DFT (PBEsol) gives Rb2Au2Se3S in Amm2, #38 a harmonic average of the effective mass of holes over crystal directions of 3.936 mₑ, a Hill-averaged shear modulus G_H of 11.70 GPa, an E_VRH of 30.06 GPa, a Γ-point frequency of the computational cell's topmost phonon branch of 309.4 1/cm, a mixing enthalpy with respect to P4/mbm RbAuS2 and P4/mbm RbAuSe2 of 3.082 meV atom⁻¹ and a Voigt-Reuss-Hill Poisson ratio ν_VRH of 0.285.

r2SCAN meta-GGA predicts that Ag2Cu3 in C2/m has a dimensionless electron–phonon coupling λ_el-ph of 0.163 and an average distance an electron travels between collisions at 300 K of 34.84 nm.

BLYP predicts that Ba3InO in Pm-3m (+3% biaxial strain in the (001) plane) has a near-Fermi-level density of states (DOS, window half-width ≈ 0.2 eV) of 0.923 states/eV per atom, a strain energy per atom of 6.642 meV atom⁻¹ and a half-trace of the in-plane stress tensor (compression negative) of 0.991 GPa.

MN15 predicts that γ-germanium nitride in Fd-3m, #227 ([111] axis strained by +3%, remaining dimensions unchanged) has a computed band gap of 4.88 eV.

r2SCAN meta-GGA gives Zr3Ti3Ge2Si in P-62m, #189 a volume of 17.9 Å^3/atom.

r2SCAN meta-GGA gives SrVF6 in R-3m, #166 (remark: doubtful: the cells may differ in a second way, such as a distortion that only some of them made, so their differences needn't come from the stated change; without LO-TO splitting) an ω_max(Γ) of 641 1/cm.

DFT (PBEsol) predicts that YTiN in P4/nmm, #129 has a ΔE_f of -1.21 eV per atom.

MACE-MPA-0 (machine-learned potential) gives Ga3AlN3P in R3m (+2% biaxial strain in the (0001) plane) a strain energy per atom of 7.774 meV atom⁻¹ and a half-trace of the in-plane stress tensor (compression negative) of 4.492 GPa.

PET-OMat-S (machine-learned potential) predicts that Mo3W in Fm-3m (remark: without LO-TO splitting) has an ω_max(Γ) of 223 1/cm.

HSE06 hybrid DFT gives CsLi2Cl3 in P-4m2, #115 a Γ-point frequency of the computational cell's topmost phonon branch of 387.8 1/cm.

HSE06 hybrid DFT predicts that Al2Tl2SSe3 in P3m1 (remark: without LO-TO splitting) has an ω_max(Γ) of 398 1/cm.

HSE12 gives TiCr2 in Fd-3m, #227 a computed band gap of 0.00 eV.